First-principles data

| compound | space group | method | result |
|---|---|---|---|
| Ag5InF8 | #12 | r2SCAN meta-GGA | density of states effective mass for electrons 0.49 m_e; effective density of states in the conduction band at 300 K 8.7e+18 per cm³; energy difference between the first and second conduction bands 4.17 eV; effective mass of holes 9.9 m_e; density-of-states mass md* for holes 16 m_e; Nv at 300 K 1.6e+21 per cm³ |
| LiCeTiO4 | P4/nmm | r2SCAN+U | density of states effective mass for electrons 2.2 m_e; effective density of states in the conduction band at 300 K 8.5e+19 per cm³; energy distance to the next-lowest conduction band with the same spin orientation 0.00 eV; E_CBM(opposite spin) − E_CBM 0.02 eV; effective mass of holes 4.0 m_e; density-of-states mass md* for holes 2.9 m_e |
| TlCeS2 | #166 | r2SCAN+rVV10 | density of states effective mass for electrons 10 m_e; effective density of states in the conduction band at 300 K 8.1e+20 per cm³; energy distance to the next-lowest conduction band with the same spin orientation 0.00 eV; E_CBM(opposite spin) − E_CBM 0.38 eV; effective mass of holes 31 m_e; density-of-states mass md* for holes 20 m_e |
| TlPd2S3 | #166 | r2SCAN meta-GGA | density of states effective mass for electrons 1.1 m_e; effective density of states in the conduction band at 300 K 2.8e+19 per cm³; energy difference between the first and second conduction bands 0.10 eV; effective mass of holes 0.77 m_e; density-of-states mass md* for holes 1.4 m_e; Nv at 300 K 4.1e+19 per cm³ |